{"formula": "CdSnO₂", "sg": "#6", "xc": "rev-vdW-DF2", "remark": "doubtful", "hole mass (harmonic mean over directions) [m_e]": 1.163}
{"formula": "Al2AsP", "sg": "P-4m2", "xc": "DFT-PBEsol", "remark": "without LO-TO splitting", "highest zone-center phonon frequency [cm-1]": 413}
{"formula": "CuZn₂CdO₄", "sg": "#6", "xc": "DFT-PBEsol", "net magnetic moment [μB/atom]": 0.12}
{"formula": "PdRuSi", "sg": "#189", "xc": "DFT-PBEsol", "net magnetic moment [μB/atom]": 0.08}